DFT results

crystal; symmetry; system; functional; remark; engineering tensile strain at the peak stress [%]
TiB₂; #191; AlB₂ prototype, [101̄0] tensile loading, all other stresses zero; r2SCAN meta-GGA; not checked against measurements; 15
NbAl₃; #139; D0₂₂, uniaxial tension along [101], other stresses relaxed; r2SCAN meta-GGA; not checked against measurements; 17.5
InP; P63mc; wurtzite structure, in tension along [2-1-10], other stresses relaxed; RPBE; not checked against measurements; 30
IrAl₃; #194; Na₃As prototype, [0001] tensile loading, all other stresses zero; r2SCAN meta-GGA; not checked against measurements; 15
Ag; Fm-3m; in tension along [211], other stresses relaxed; GGA-PBEsol; "not checked against measurements; in r2SCAN an instability sets in before the peak"; 17.5
NiAl3; Pnma; cementite-type structure, axes c < a < b, in tension along [010], other stresses relaxed; r2SCAN meta-GGA; "not checked against measurements; in r2SCAN an instability sets in before the peak"; 13.5
GaSb; #216; [210] tensile deformation with full transverse and shear relaxation; r2SCAN meta-GGA; not checked against measurements; 22.5
NaCl; Fm-3m; in tension along [111], other stresses relaxed; RPBE; "not checked against measurements; in r2SCAN an instability sets in before the peak"; 47.5